Crystal, Space group, Case, Functional, Remark, Result
Nb3WTi2C6, No. 12, -, r²SCAN, -, formation energy per atom -0.72 eV per atom
TiMoCr2N4, No. 25, at p = 4.5 GPa, r²SCAN, -, electronic density of states near the Fermi level (within about 0.2 eV) 0.350 states/eV per atom; near-E_F spin polarization 21.53 %; maximum local spin moment 2.810 Bohr magnetons
FeCo5, Cmmm, -, GGA-PBEsol, -, electronic density of states near the Fermi level (within about 0.2 eV) 1.010 states/eV per atom; near-E_F spin polarization -64.52 %; maximum local spin moment 2.542 Bohr magnetons
ZnAl2SnN4, No. 121, -, r²SCAN, -, calculated E_gap 2.14 eV
ScSb3Se4Te2, No. 8, -, rev-vdW-DF2, doubtful, harmonic average of the effective mass of holes over crystal directions 0.343 m_0
AuCu5, No. 189, -, PET-MAD-S 1.6 (machine-learned potential), -, bulk elastic modulus 137 GPa
ordered Cu2Zn0.5Cd0.5SiS2Se2, No. 1, uniaxial strain ε = +0.5% along [010], r²SCAN, -, calculated E_gap 1.13 eV
TiV3Mn4, C2/m, -, MS-B86bl, -, magnetization M 0.05 μB per atom
Ir2Sn, No. 62, -, HSE06, -, atomic volume 15.8 Å³ per atom
C8H10N2O3, No. 9, at p = 8 GPa, PET-OMat-S+D3(BJ) (machine-learned potential), -, wavenumber of the lowest-lying optical phonon at the Brillouin zone centre (negative if imaginary) 45.86 1/cm
MnAs2O6, No. 162, collinear up-up-down state, AM05+U, -, maximum local spin moment 4.667 Bohr magnetons; E − E(FM start) -2.590 meV per Mn atom
Ti2S3Te, P3m1, at 2 GPa, r2SCAN+D3(BJ), -, ΔV/V_0 -4.756 %